DFT results

With r²SCAN, we obtain for SrPbN2 (space group I-42d) a density of 7.266 g/cm³, a mean nearest-neighbour distance of 2.290 Å, a unit-cell parameter a of 6.103 Å, a c of 7.923 Å and an average distance from the Pb site to its 4 nearest neighbors of 2.195 Å.

Calculations on Ba2SrAs2 (space group P-3m1) with GGA-PBEsol yield a density of 4.842 g/cm³, a mean nearest-neighbour distance of 3.245 Å, a unit-cell parameter a of 5.413 Å, a c of 6.922 Å, a mean interatomic distance between strontium and its 11 nearest neighbouring atoms of 3.578 Å and a mean interatomic distance between barium and its 11 nearest neighbouring atoms of 3.661 Å.

Calculations on PdZn2 (space group P-3m1) with r²SCAN yield a density of 9.085 g/cm³, a mean nearest-neighbour distance of 2.619 Å, a unit-cell parameter a of 2.826 Å, a c of 6.266 Å and an average distance from the Pd site to its 12 nearest neighbors of 2.722 Å.

Calculations on ZnCrO3 (space group R-3) with r²SCAN yield a density of 5.599 g/cm³, a mean nearest-neighbour distance of 1.909 Å, a unit-cell parameter a of 4.981 Å, a c of 13.70 Å and an average distance from the Cr site to its 6 nearest neighbors of 1.913 Å.

Calculations on Ta2WSnS8 (space group P3m1) with r2SCAN+rVV10 yield a density of 6.392 g/cm³, a mean nearest-neighbour distance of 2.481 Å, a unit-cell parameter a of 3.346 Å, a c of 24.68 Å and an average distance from the S site to its 3 nearest neighbors of 2.482 Å.

With r²SCAN, we obtain for Ga4PN3 (space group R3m) a density of 5.479 g/cm³, a mean nearest-neighbour distance of 1.991 Å, a unit-cell parameter a of 3.335 Å, a c of 33.22 Å and an average distance from the N site to its 4 nearest neighbors of 1.999 Å.

With r²SCAN, we obtain for KNa2BiO4 (space group I-42m) a density of 4.424 g/cm³, a mean nearest-neighbour distance of 2.179 Å, a unit-cell parameter a of 5.988 Å, a c of 7.496 Å and an average distance from the Bi site to its 4 nearest neighbors of 2.012 Å.

Calculations on La2InFeO6 (space group R-3) with HSE (remark: not the ground state) yield a density of 6.925 g/cm³, a mean nearest-neighbour distance of 2.097 Å, a unit-cell parameter a of 5.747 Å, a c of 13.69 Å and an average distance from the Fe site to its 6 nearest neighbors of 2.016 Å.

Calculations on PbSe (space group P63/mmc) with GGA-PBEsol yield a density of 8.262 g/cm³, a mean nearest-neighbour distance of 3.069 Å, a unit-cell parameter a of 4.213 Å, a c of 7.483 Å and an average distance from the Se site to its 6 nearest neighbors of 3.069 Å. Experimentally, PbSe (clausthalite, Fm-3m) has a density of 8.1 g/cm³ (288 K).

Calculations on NaK3Br4 (space group Cmmm) with r²SCAN yield a density of 2.836 g/cm³, a mean nearest-neighbour distance of 3.170 Å, a unit-cell parameter a of 9.150 Å, a b-axis lattice constant of 12.91 Å, a c of 4.560 Å and a mean interatomic distance between potassium and its 6 nearest neighbouring atoms of 3.269 Å.

Calculations on Y2ZnSi (space group Amm2) with r²SCAN yield a density of 4.913 g/cm³, a mean nearest-neighbour distance of 2.777 Å, a unit-cell parameter a of 4.044 Å, a b-axis lattice constant of 4.214 Å, a c of 10.76 Å and an average distance from the Si site to its 2 nearest neighbors of 2.539 Å.

With r²SCAN, we obtain for AgLaCu (space group P4/nmm) a density of 7.573 g/cm³, a mean nearest-neighbour distance of 2.864 Å, a unit-cell parameter a of 4.202 Å, a c of 7.709 Å and an average distance from the Ag site to its 8 nearest neighbors of 2.871 Å.

With r²SCAN, we obtain for Hf3N4 (space group Fd-3m) a density of 10.72 g/cm³, a mean nearest-neighbour distance of 2.106 Å, a unit-cell parameter a of 9.016 Å and a shortest interatomic distance involving Hf of 2.074 Å. Experiment gives Hf3N4 (cubic (c-Hf3N4), I-43d) a density of 13.06 g/cm³.

With r²SCAN, we obtain for Ti2P2TeSe (space group Imm2) a density of 5.665 g/cm³, a mean nearest-neighbour distance of 2.564 Å, a unit-cell parameter a of 3.441 Å, a b-axis lattice constant of 4.962 Å, a c of 12.51 Å and an average distance from the Ti site to its 9 nearest neighbors of 2.704 Å.

Calculations on Sr2La2O2S3 (space group C2/m) with r²SCAN yield a density of 4.233 g/cm³, a mean nearest-neighbour distance of 2.483 Å, a unit-cell parameter a of 13.65 Å, a b-axis lattice constant of 4.140 Å, a c of 10.56 Å and a ∠(a, c) of the conventional cell of 130.2 deg.

With r²SCAN, we obtain for Sn2GeSi6C (space group Cm) a density of 3.910 g/cm³, a mean nearest-neighbour distance of 2.287 Å, a unit-cell parameter a of 12.97 Å, a b-axis lattice constant of 3.868 Å, a c of 9.563 Å and a ∠(a, c) of the conventional cell of 119.7 deg.

With r²SCAN, we obtain for Tl2PtBr2Cl4 (space group I4/mmm) a density of 5.978 g/cm³, a mean nearest-neighbour distance of 2.632 Å, a unit-cell parameter a of 7.073 Å, a c of 10.05 Å, a mean shortest distance from Cl to any other atom of 2.332 Å and a mean shortest distance from Br to any other atom of 2.477 Å.

Calculations on BaAl2Se4 (space group I4/m) with r²SCAN yield a density of 4.177 g/cm³, a mean nearest-neighbour distance of 2.530 Å, a unit-cell parameter a of 8.184 Å, a c of 6.021 Å and an average distance from the Al site to its 4 nearest neighbors of 2.395 Å. Experimentally, BaAl2Se4 (P4/nnc) has a density of 4.18 g/cm³ (directly measured density).

Calculations on In2BiPO8 (space group Immm) with r²SCAN yield a density of 7.117 g/cm³, a mean nearest-neighbour distance of 1.861 Å, a unit-cell parameter a of 6.231 Å, a b-axis lattice constant of 6.564 Å, a c of 6.817 Å and a mean interatomic distance between bismuth and its 6 nearest neighbouring atoms of 2.117 Å.

With r²SCAN, we obtain for Cu8SF6 (space group R-3) a density of 5.981 g/cm³, a mean nearest-neighbour distance of 1.972 Å, a unit-cell parameter a of 7.807 Å and a mean first-shell distance ⟨R⟩ for the Cu site of 2.000 Å.

With r²SCAN, we obtain for Ag3VO4 (space group Imm2) a density of 6.303 g/cm³, a mean nearest-neighbour distance of 1.919 Å, a unit-cell parameter a of 5.869 Å, a b-axis lattice constant of 7.233 Å, a c of 5.443 Å and a mean first-shell distance ⟨R⟩ for the Ag site of 2.443 Å.

With r2SCAN+rVV10, we obtain for Sc2STeSe (space group P2/m) a density of 4.429 g/cm³, a mean nearest-neighbour distance of 2.667 Å, a unit-cell parameter a of 6.663 Å, a b-axis lattice constant of 3.856 Å, a c of 9.782 Å and a ∠(a, c) of the conventional cell of 101.4 deg.

Calculations on NiAlF6 (space group C2/m) with r2SCAN+rVV10 yield a density of 3.861 g/cm³, a mean nearest-neighbour distance of 1.797 Å, a unit-cell parameter a of 4.644 Å, a c of 4.647 Å, a ∠(a, c) of the conventional cell of 106.0 deg and an average distance from the Ni site to its 6 nearest neighbors of 1.870 Å.

With r²SCAN, we obtain for MgSc3Ag2 (space group P4/mmm) a density of 4.927 g/cm³, a mean nearest-neighbour distance of 2.969 Å, a unit-cell parameter a of 3.437 Å, a c of 10.70 Å and an average distance from the Ag site to its 14 nearest neighbors of 3.181 Å.